Computed values

| crystal | functional | remark | dissociation energy at 0 K [eV] |
|---|---|---|---|
| gas-phase dissociation AlMeI⁺ → AlI + CH3⁺ | ωB97M-V//ωB97X-D3(BJ) | not checked against measurements | 4.53 |
| reaction CoCl<sub>2</sub>(C<sub>2</sub>H<sub>4</sub>)⁺(g) → CoCl(C<sub>2</sub>H<sub>4</sub>)⁺(g) + Cl(g) | ωB97M-V//ωB97X-D3(BJ) | not checked against measurements; a ground state's spin is unsure | 1.67 |